PbMg2ZnSeTe3 in Amm2 was studied in r2SCAN, where its theoretical density equals 5.989 g/cm³, its avg. NN distance r_NN equals 2.751 Å, its a-axis length equals 4.285 Å, its lattice constant b equals 11.44 Å, its unit cell dimension c equals 8.854 Å and its mean distance between the lead site and the 4 closest atoms equals 3.073 Å.
Within r2SCAN, NiPt in Pm-3m is found to have a theoretical density of 16.31 g/cm³, an avg. NN distance r_NN of 2.560 Å, an a-axis length of 2.956 Å and a mean distance between the platinum site and the 8 closest atoms of 2.560 Å.
Within r2SCAN, ZrSc₂Fe₃Pt₆ in C2/m is found to have a theoretical density of 13.62 g/cm³, an avg. NN distance r_NN of 2.776 Å, an a-axis length of 9.580 Å, a lattice constant b of 5.651 Å, a unit cell dimension c of 6.845 Å and a conventional-cell β of 91.73 degrees.
Within r2SCAN, Ga₂SbBi in I-42d is found to have a theoretical density of 6.426 g/cm³, an avg. NN distance r_NN of 2.684 Å, an a-axis length of 6.242 Å, a unit cell dimension c of 12.47 Å and a mean distance between the gallium site and the 4 closest atoms of 2.703 Å.
Within r2SCAN+D3(BJ), CuC₂N₂Se₂ in P-1 is found to have a theoretical density of 3.500 g/cm³, an avg. NN distance r_NN of 1.442 Å, an a-axis length of 4.012 Å, a lattice constant b of 5.570 Å, a unit cell dimension c of 6.204 Å and a mean first-shell distance ⟨R⟩ for the Se site of 1.783 Å.
Ag₂HgGeTe₄ in I-42m was studied in r2SCAN, where its theoretical density equals 6.424 g/cm³, its avg. NN distance r_NN equals 2.695 Å, its a-axis length equals 6.377 Å, its unit cell dimension c equals 12.71 Å and its average bond length from Te to its 4 closest atoms equals 2.761 Å.
Within r2SCAN, HfGe₂TiO₈ in Cmmm is found to have a theoretical density of 6.640 g/cm³, an avg. NN distance r_NN of 1.922 Å, an a-axis length of 6.433 Å, a lattice constant b of 6.534 Å, a unit cell dimension c of 5.944 Å and a mean distance between the germanium site and the 6 closest atoms of 1.916 Å.
Within r2SCAN, Hf₂TiFe₆Sn₃ in Immm is found to have a theoretical density of 10.66 g/cm³, an avg. NN distance r_NN of 2.618 Å, an a-axis length of 4.317 Å, a lattice constant b of 6.108 Å, a unit cell dimension c of 12.95 Å and an average bond length from Ti to its 8 closest atoms of 2.612 Å.